DFT results

Task: estimate the DFT-PBEsol result for Gd-doped wurtzite AlN with Gd on 16.7% of cation sites ((0001) film, +1% biaxial strain, Al$_{40}$Gd$_{8}$N$_{48}$ SQS cell, homogeneous polarization switching via the h-BN-like structure).
Answer: spontaneous polarization (half the charge switched along c) 114.9 μC/cm²

Q: What does DFT (r2SCAN) give for Mg-doped wurtzite ZnO with Mg on 66.7% of cation sites (stress-free, one Mg$_{32}$Zn$_{16}$O$_{48}$ SQS, homogeneous ferroelectric reversal along the path through the layered-hexagonal nonpolar reference)?
A: The spontaneous polarization (half the charge switched along c) is 78.5 μC/cm².

Task: estimate the DFT (LDA) result for B-doped wurtzite Al$_{0.75}$Sc$_{0.25}$N with B on 2.08% of cation sites (stress-free, one Al$_{35}$Sc$_{12}$BN$_{48}$ SQS, homogeneous ferroelectric reversal along the path through the layered-hexagonal nonpolar reference).
Answer: spontaneous polarization (half the charge switched along c) 116.1 μC/cm²

Task: estimate the DFT (LDA) result for Ga-doped wurtzite AlN with Ga on 66.7% of cation sites (stress-free, one Ga$_{32}$Al$_{16}$N$_{48}$ SQS, homogeneous ferroelectric reversal along the path through the layered-hexagonal nonpolar reference).
Answer: spontaneous polarization (half the charge switched along c) 137.3 μC/cm²

Q: What does DFT (r2SCAN) give for B-doped wurtzite GaN with B on 16.7% of cation sites ((0001) film, -3% biaxial strain, Ga$_{40}$B$_{8}$N$_{48}$ SQS cell, homogeneous polarization switching via the h-BN-like structure)?
A: The spontaneous polarization (half the charge switched along c) is 152.5 μC/cm².

Task: estimate the DFT (r2SCAN) result for wurtzite Al0.67Sc0.33N with B on 8.33% of the cation sites ((0001) film at -2% biaxial strain, one quasi-random Al28Sc16B4N48 cell, uniform polarization reversal through the layered hexagonal structure).
Answer: spontaneous polarization (half the charge switched along c) 112.3 μC/cm²

Q: What does DFT (r2SCAN) give for Y-doped wurtzite GaN with Y on 33.3% of cation sites (stress-free, one Ga$_{32}$Y$_{16}$N$_{48}$ SQS, homogeneous ferroelectric reversal along the path through the layered-hexagonal nonpolar reference)?
A: The spontaneous polarization (half the charge switched along c) is 105.9 μC/cm².

Task: estimate the DFT (r2SCAN) result for Gd-doped wurtzite AlN with Gd on 33.3% of cation sites ((0001) film, +2% biaxial strain, Al$_{32}$Gd$_{16}$N$_{48}$ SQS cell, homogeneous polarization switching via the h-BN-like structure).
Answer: spontaneous polarization (half the charge switched along c) 97.8 μC/cm²

Task: estimate the DFT (LDA) result for Y-doped wurtzite AlN with Y on 50% of cation sites (stress-free, one Al$_{24}$Y$_{24}$N$_{48}$ SQS, homogeneous ferroelectric reversal along the path through the layered-hexagonal nonpolar reference).
Answer: spontaneous polarization (half the charge switched along c) 82.3 μC/cm²

Q: What does r²SCAN+rVV10 give for Gd-doped wurtzite AlN with Gd on 25% of cation sites (stress-free, one Al$_{36}$Gd$_{12}$N$_{48}$ SQS, homogeneous ferroelectric reversal along the path through the layered-hexagonal nonpolar reference)?
A: The spontaneous polarization (half the charge switched along c) is 114.1 μC/cm², the mean travel of the anions relative to the cations is 1.156 Å and the effective charge of an anion over its travel is -2.98 e.

Q: What does DFT (r2SCAN) give for B-doped wurtzite GaN with B on 8.33% of cation sites ((0001) film, +1% biaxial strain, Ga$_{44}$B$_{4}$N$_{48}$ SQS cell, homogeneous polarization switching via the h-BN-like structure)?
A: The spontaneous polarization (half the charge switched along c) is 134.0 μC/cm².

Task: estimate the DFT (LDA) result for w-GaN:Sc with Sc at 16.7% of cation sites, filling adjacent (0001) cation layers successively (stress-free conditions, Ga$_{40}$Sc$_{8}$N$_{48}$ computational cell, concerted polarization reversal of the whole cell via the layered hexagonal geometry).
Answer: spontaneous polarization (half the charge switched along c) 130.0 μC/cm²

Task: estimate the DFT-PBEsol result for Sc-doped wurtzite AlN with Sc on 25% of cation sites (stress-free, one Al$_{36}$Sc$_{12}$N$_{48}$ SQS, homogeneous ferroelectric reversal along the path through the layered-hexagonal nonpolar reference).
Answer: spontaneous polarization (half the charge switched along c) 115.6 μC/cm²

Q: What does DFT-PBEsol give for wurtzite Ga0.75Sc0.25N with compensating vacancies on 2.08% of the cation sites and compensating vacancies on 2.08% of the N sites (stress-free, one quasi-random Ga35Sc12N47 cell, uniform polarization reversal through the layered hexagonal structure)?
A: The spontaneous polarization (half the charge switched along c) is 112.7 μC/cm².

Q: What does DFT-PBEsol give for Gd-doped wurtzite GaN with Gd on 16.7% of cation sites ((0001) film, +2% biaxial strain, Ga$_{40}$Gd$_{8}$N$_{48}$ SQS cell, homogeneous polarization switching via the h-BN-like structure)?
A: The spontaneous polarization (half the charge switched along c) is 111.9 μC/cm².

Q: What does r²SCAN+rVV10 give for wurtzite Al$_{0.75}$Sc$_{0.25}$N alloyed with Zn at 2.08% of the metal sites and O at 2.08% of the non-metal sites (stress-free, one Al$_{35}$Sc$_{12}$ZnN$_{47}$O SQS, homogeneous ferroelectric reversal along the path through the layered-hexagonal nonpolar reference)?
A: The spontaneous polarization (half the charge switched along c) is 117.3 μC/cm², the mean travel of the anions relative to the cations is 1.108 Å and the effective charge of an anion over its travel is -2.97 e.